DFT results

1. Al2B3N5 (Imm2, no. 44), at 9 gigapascals: r2SCANh computed direct band gap 4.585 eV
2. BaMg2O3 (Immm, no. 71), at 12 gigapascals: HSE06 computed direct band gap 5.147 eV
3. BeHg2Te3 (P3m1, no. 156): GW (G₀W₀@HSE06) computed direct band gap 0.797 eV
4. Sr2SnS3Se (Ama2, no. 40): r2SCAN+rVV10 computed direct band gap 2.808 eV